DFT results

compound & space group & functional & net moment [μB/atom] \\
\hline
CsAuSe & P6$_{3}$/mmc & r2SCAN+rVV10 & 0.00 \\
Zr$_{2}$ZnGa$_{3}$Al$_{2}$ & I4mm & PBEsol & 0.00 \\
CuAlBr$_{4}$ (copper(I) tetrabromoaluminate) & P$\bar{4}$2c & r2SCAN+rVV10 & 0.00 \\
B2 potassium iodide & - & r2SCAN+rVV10 & 0.00 \\
BaVN$_{2}$ & Cmce & r2SCAN & 0.00 \\
Sr$_{2}$CaH$_{6}$ & P$\bar{3}$m1 & r2SCAN+rVV10 & 0.00 \\
Sc$_{2}$TaN$_{3}$ & P6$_{3}$/mmc & r2SCAN & 0.00 \\
Cs$_{2}$BaMgCl$_{6}$ & Fm$\bar{3}$m & r2SCAN+rVV10 & 0.00 \\